* a-InGaZnO4 obtained at a quenching rate of 270 K ps⁻¹, In atom (bonded to 5 O; to 6 O without the defect; 3.68 Å from the defect) at interstitial H (charge +1; as a hydroxyl; nearest metals Ga at 2.5 Å, In at 2.7 Å, Zn at 3.0 Å, In at 3.2 Å and Ga at 3.6 Å): LAK on r2SCAN geometries (remark: such values missed their lab check, which had only other elements; a learned potential made the glass; the sign means little, as η is near 1) ¹¹⁵In quadrupolar coupling constant C_Q 190 MHz